compound, system, theory, remark, shortest edge of the pseudocubic cell [Å], middle edge of the pseudocubic cell [Å], longest edge of the pseudocubic cell [Å]
"monoclinic (P21/c) Hf0.5Zr0.5O2 with Al on 6.25% of the cation sites, Gd on 6.25% of the cation sites and compensating vacancies on 3.12% of the O sites", "stress-free, one quasi-random Hf14Zr14Al2Gd2O62 cell", LDA, not checked against measurements; a more distorted form of the stress-free monoclinic phase is lower, 5.111, 5.130, 5.251
"N-substituted t-phase HfO2 (space group P42/nmc), 3.12% of anion sites N, 1.56% of O sites vacant for charge compensation", "in its most stable orientation for a coherent match to the (111) plane of the polar polymorph under 0% biaxial strain, Hf32O61N2 supercell", PBEsol, "not checked against measurements; the tetragonal cell is distorted, and is tetragonal only on average", 5.071, 5.091, 5.143
"non-polar orthorhombic (Pbcn) HfO2 with Ce on 12.5% of the cation sites, with the dopants filling adjacent cation planes in turn, normal to the polar phase's a axis", "Hf28Ce4O64 supercell, zero stress", r2SCAN, -, 4.973, 5.261, 5.751
"Nd-doped, O-deficient tetragonal HfO2 (P42/nmc) with Nd on 6.25% of cation sites and compensating vacancies on 1.56% of O sites", "zero pressure, one Hf30Nd2O63 SQS", HSE06, "not checked against measurements; the tetragonal cell is distorted, and is tetragonal only on average", 5.115, 5.119, 5.162